First-principles data

compound, case, functional, remark, "ΔE of reaction, isolated reactants to isolated products [eV]"
Si dangling bond back-bonded to three N atoms near the interface of Si3N4 on the polar faces of GaN, "1.0 Å into the amorphous Si3N4 from interface 2, the N face, (000-1), of GaN against Si3N4, total charge 0, reaction: Si• + HF → Si-F + H", r²SCAN, one path at one site in one model; not checked against measurements, -0.77
"Ge dangling bond, two Ge and one Si backbonds, near the SiO2/Si0.25Ge0.75(001) interface with relaxed Si0.25Ge0.75", "0.5 Å into the Si0.25Ge0.75 from interface 2, total charge 0, reaction: Ge• + HF → Ge-F + H", LC-ωPBE, one path at one site in one model; not checked against measurements, 0.96
Ga dangling bond back-bonded to three N atoms near the interface of SiO2 on the polar faces of GaN, "0.7 Å into the GaN from interface 1, the Ga face, (0001), of GaN against SiO2, total charge 0, reaction: Ga• + HF → Ga-F + H", RPBE, one path at one site in one model; may include a change elsewhere in the stack; not checked against measurements, 1.09
"three-coordinated Si defect (2 × Si, 1 × O neighbors) near the interface of Si(001) with HfSiO4", "0.7 Å into the Si from interface 1, the upper (001) face of Si against HfSiO4, total charge 0, reaction: Si• + HF → Si-F + H", HISS, one path at one site in one model; not checked against measurements, -0.21
germanium dangling bond back-bonded to three germanium atoms near the interface of SiO2 with Ge(001), "0.7 Å into the Ge from interface 1, total charge 0, reaction: Ge• + HF → Ge-F + H", r2SCAN+rVV10, one path at one site in one model; an end point may not be fully relaxed; not checked against measurements, 1.22
"Si dangling bond bonded to two Si atoms and one Ge atom near the SiO2/strained Si0.75Ge0.25(110) interface, Si0.75Ge0.25 at the in-plane lattice constant of Si", "0.8 Å into the Si0.75Ge0.25 from interface 2, total charge 0, reaction: Si• + H2 → Si-H + H", LC-ωPBE, one path at one site in one model; the same calculation in HSE06 missed its lab check, 1.06